Simulation summary

K₃Sm(PO₄)₂ [P2₁/m], V_O center, Wyckoff site 2e at 0.94, 0.25, 0.9, growth conditions giving the lowest defect formation energy
functional: r²SCAN with HSE06 band edges
remark: further charges may be stable; By its imaginary polar vibration the perfect crystal would distort at 0 K, and these numbers are for the undistorted form
formation energy with Fermi level at valence band top (charge +2): -3.75 eV
formation energy with Fermi level at valence band top (charge +1): -1.92 eV
formation energy with Fermi level at valence band top (charge 0): 0.79 eV